Within vdW-DF2, HfPSe (Immm, no. 71) is found to have a DOS within ~0.2 eV of EF of 0.161 states/eV per atom.
SmRuGe (P4/nmm, no. 129) was studied in N12, where its DOS within ~0.2 eV of EF equals 2.546 states/eV per atom, its spin polarization near EF equals 87.72 % and its highest spin moment of any atom equals 5.570 Bohr magnetons.
tantalum disulfide (R3m, no. 160) (at 6 GPa) was studied in r2SCAN+rVV10, where its DOS within ~0.2 eV of EF equals 0.710 states/eV per atom and its mean carrier speed at the Fermi energy equals 2.946 10⁵ m/s.
Within rev-vdW-DF2+SOC, 1T-vanadium ditelluride (P-3m1, no. 164) (+1% uniaxial strain along [0001], other dimensions held) is found to have a DOS within ~0.2 eV of EF of 0.741 states/eV per atom, a highest spin moment of any atom of 0.826 Bohr magnetons and a maximum absolute local orbital moment of 0.012 Bohr magnetons.
Within GGA-PBEsol, Y3ZrAs4 (Cmmm, no. 65) is found to have a DOS within ~0.2 eV of EF of 0.245 states/eV per atom, a VRH shear modulus G of 61.00 GPa, a VRH-averaged elastic modulus E of 150.4 GPa, a ν_VRH of 0.233, a polycrystalline longitudinal elastic wave velocity vl of 5.376 km/s and a polycrystalline transverse sound velocity of 3.172 km/s.
Within HSE12s, MnIr2Sn4 (R-3m, no. 166) (remark: not the ground state; doubtful: it relaxed to a cell whose proportions differ from the given one's by over 8%) is found to have a DOS within ~0.2 eV of EF of 0.216 states/eV per atom, a spin polarization near EF of -31.81 % and a highest spin moment of any atom of 4.557 Bohr magnetons.
YHfGe (P4/nmm, no. 129) (on the lattice of YTiGe) was studied in GGA-PBEsol, where its DOS within ~0.2 eV of EF equals 0.840 states/eV per atom, its VRH shear modulus G equals 53.20 GPa, its VRH-averaged elastic modulus E equals 140.0 GPa, its elastic constant C11 equals 172.6 GPa, its elastic constant C12 equals 116.8 GPa and its elastic constant C13 equals 77.29 GPa.
cadmium selenide (P63/mmc, no. 194) (started as NiAs type) was studied in LDA, where its DOS within ~0.2 eV of EF equals 0.088 states/eV per atom, its VRH shear modulus G equals 18.03 GPa, its VRH-averaged elastic modulus E equals 50.25 GPa, its elastic constant C11 equals 101.9 GPa, its elastic constant C12 equals 66.56 GPa and its elastic constant C13 equals 61.50 GPa. Experimentally, CdSe (P63mc) has a shear modulus of 15 GPa (polycrystal, 298 K) and a Young's modulus of 42 GPa.
Within GGA-PBEsol, TiFeO3 (R-3c, no. 167) (remark: not the ground state) is found to have a DOS within ~0.2 eV of EF of 0.485 states/eV per atom, a spin polarization near EF of -91.40 % and a highest spin moment of any atom of 3.494 Bohr magnetons. Experimentally, TiFeO3 (R-3) has an ordered moment of 4 μB (for Fe, approximate, neutron diffraction).
Within r2SCAN+SOC, CSi3 (P-4m2, no. 115) is found to have a DOS within ~0.2 eV of EF of 0.084 states/eV per atom.
Within r2SCAN+SOC, NbMoSnC (P-3m1, no. 164) is found to have a DOS within ~0.2 eV of EF of 0.545 states/eV per atom.
Ta6HfRu (I4/mmm) was studied in WC, where its DOS within ~0.2 eV of EF equals 0.965 states/eV per atom.
Within HSE06, CoFe2Se4 (C2/m, no. 12) is found to have a DOS within ~0.2 eV of EF of 0.268 states/eV per atom, a spin polarization near EF of 95.27 % and a highest spin moment of any atom of 3.356 Bohr magnetons.
Pb2RuTaO6 (P4/mmm, no. 123) (+2% biaxial strain in the (110) plane) was studied in OFR2, where its DOS within ~0.2 eV of EF equals 0.245 states/eV per atom, its spin polarization near EF equals -72.13 % and its highest spin moment of any atom equals 0.752 Bohr magnetons.
carbon disulfide (P-3m1, no. 164) was studied in LDA, where its DOS within ~0.2 eV of EF equals 0.366 states/eV per atom, its mean carrier speed at the Fermi energy equals 7.490 10⁵ m/s and its ΔE relative to Pa-3 equals 830.2 meV per atom.
Within r2SCAN+rVV10, WCo2 (C2/m, no. 12) is found to have a DOS within ~0.2 eV of EF of 1.001 states/eV per atom.